At the DFT-r2SCAN level, SbP₃O₉ [Cc] shows a net magnetic moment of 0.0 μB/atom.